compound, space group, method, result
CrCdCs₂Cl₆, "I4/mmm, tetragonal", r²SCAN+U+rVV10, principal component of the electric field gradient at the chromium site -6.18 ×10²¹ V/m²; Cr-site field-gradient asymmetry parameter 0.00; modulus of the chromium nuclear quadrupole coupling e²Qq/h 22.4 MHz; highest zero-field quadrupole resonance frequency of the Cr nuclei 11.2 MHz
beta-glycine (C₂H₅O₂N), -, r²SCAN+rVV10, principal component of the electric field gradient at the nitrogen site 2.81 ×10²¹ V/m²; N-site field-gradient asymmetry parameter 0.49; modulus of the nitrogen nuclear quadrupole coupling e²Qq/h 1.39 MHz; highest zero-field quadrupole resonance frequency of the N nuclei 1.21 MHz
Pd₂CoSe₂, "Ibam, orthorhombic", r2SCAN meta-GGA, principal component of the electric field gradient at the cobalt site 2.59 ×10²¹ V/m²; Co-site field-gradient asymmetry parameter 0.05; modulus of the cobalt nuclear quadrupole coupling e²Qq/h 26.4 MHz; highest zero-field quadrupole resonance frequency of the Co nuclei 5.65 MHz; principal component of the electric field gradient at the selenium site -6.27 ×10²¹ V/m²; Se-site field-gradient asymmetry parameter 0.07
K₂As₂Se₃S, "P1, triclinic", r²SCAN+rVV10, principal component of the electric field gradient at the sulfur site 16.3 ×10²¹ V/m²; S-site field-gradient asymmetry parameter 0.15; modulus of the sulfur nuclear quadrupole coupling e²Qq/h 27.4 MHz; highest zero-field quadrupole resonance frequency of the S nuclei 13.7 MHz
Y3Rh4Zn, R-3m, r2SCAN meta-GGA, principal component of the electric field gradient at the zinc site -0.92 ×10²¹ V/m²; Zn-site field-gradient asymmetry parameter 0.00; modulus of the zinc nuclear quadrupole coupling e²Qq/h 2.72 MHz; highest zero-field quadrupole resonance frequency of the Zn nuclei 0.816 MHz
VUBa₂O₆, "R-3m, rhombohedral", r²SCAN+U, principal component of the electric field gradient at the barium site 1.07 ×10²¹ V/m²; Ba-site field-gradient asymmetry parameter 0.00; modulus of the barium nuclear quadrupole coupling e²Qq/h 6.09 MHz; highest zero-field quadrupole resonance frequency of the Ba nuclei 3.05 MHz; principal component of the electric field gradient at the vanadium site 7.78 ×10²¹ V/m²; V-site field-gradient asymmetry parameter 0.00
Ba5NiAu, C2/c, r2SCAN meta-GGA, principal component of the electric field gradient at the nickel site -5.83 ×10²¹ V/m²; Ni-site field-gradient asymmetry parameter 0.27; modulus of the nickel nuclear quadrupole coupling e²Qq/h 22.8 MHz; highest zero-field quadrupole resonance frequency of the Ni nuclei 11.6 MHz
Ba4Cu3In, Pmm2, r2SCAN meta-GGA, principal component of the electric field gradient at the indium site 4.91 ×10²¹ V/m²; In-site field-gradient asymmetry parameter 0.51; modulus of the indium nuclear quadrupole coupling e²Qq/h 91.6 MHz; highest zero-field quadrupole resonance frequency of the In nuclei 14.9 MHz
YLaB₁₂, "Fm-3m, cubic", r2SCAN meta-GGA, principal component of the electric field gradient at the lanthanum site 0.00 ×10²¹ V/m²; principal component of the electric field gradient at the yttrium site 0.00 ×10²¹ V/m²; principal component of the electric field gradient at the boron site -1.10 ×10²¹ V/m²; B-site field-gradient asymmetry parameter 0.06; modulus of the boron nuclear quadrupole coupling e²Qq/h 1.08 MHz; highest zero-field quadrupole resonance frequency of the B nuclei 0.539 MHz
Cu₂AsS₃, "Cc, monoclinic", r2SCAN meta-GGA, principal component of the electric field gradient at the arsenic site -11.8 ×10²¹ V/m²; As-site field-gradient asymmetry parameter 0.21; modulus of the arsenic nuclear quadrupole coupling e²Qq/h 88.8 MHz; highest zero-field quadrupole resonance frequency of the As nuclei 44.7 MHz
ZnCeGeO, "P4/nmm, tetragonal", r2SCAN meta-GGA, principal component of the electric field gradient at the zinc site -0.67 ×10²¹ V/m²; Zn-site field-gradient asymmetry parameter 0.00; modulus of the zinc nuclear quadrupole coupling e²Qq/h 1.98 MHz; highest zero-field quadrupole resonance frequency of the Zn nuclei 0.594 MHz; principal component of the electric field gradient at the germanium site -2.29 ×10²¹ V/m²; Ge-site field-gradient asymmetry parameter 0.00
Fe₆Nb₂B, "I4/mmm, tetragonal", r2SCAN meta-GGA, principal component of the electric field gradient at the boron site 0.17 ×10²¹ V/m²; B-site field-gradient asymmetry parameter 0.00; modulus of the boron nuclear quadrupole coupling e²Qq/h 0.165 MHz; highest zero-field quadrupole resonance frequency of the B nuclei 0.083 MHz
K₇O₂Br₃, "I4/mmm, tetragonal", r²SCAN+rVV10, principal component of the electric field gradient at the oxygen site 0.63 ×10²¹ V/m²; O-site field-gradient asymmetry parameter 0.00; modulus of the oxygen nuclear quadrupole coupling e²Qq/h 0.388 MHz; highest zero-field quadrupole resonance frequency of the O nuclei 0.116 MHz
MoAgRbO₄, "P2₁/m, monoclinic", r2SCAN meta-GGA, principal component of the electric field gradient at the molybdenum site 2.15 ×10²¹ V/m²; Mo-site field-gradient asymmetry parameter 0.98; modulus of the molybdenum nuclear quadrupole coupling e²Qq/h 1.15 MHz; highest zero-field quadrupole resonance frequency of the Mo nuclei 0.304 MHz
MgVPt6, P4/mmm, r2SCAN meta-GGA, principal component of the electric field gradient at the magnesium site 0.27 ×10²¹ V/m²; Mg-site field-gradient asymmetry parameter 0.00; modulus of the magnesium nuclear quadrupole coupling e²Qq/h 1.31 MHz; highest zero-field quadrupole resonance frequency of the Mg nuclei 0.393 MHz; principal component of the electric field gradient at the vanadium site -2.02 ×10²¹ V/m²; V-site field-gradient asymmetry parameter 0.00
Ba₂TeSe, "R-3m, rhombohedral", r²SCAN+rVV10, principal component of the electric field gradient at the barium site 0.26 ×10²¹ V/m²; Ba-site field-gradient asymmetry parameter 0.00; modulus of the barium nuclear quadrupole coupling e²Qq/h 1.50 MHz; highest zero-field quadrupole resonance frequency of the Ba nuclei 0.751 MHz; principal component of the electric field gradient at the tellurium site 2.44 ×10²¹ V/m²; Te-site field-gradient asymmetry parameter 0.00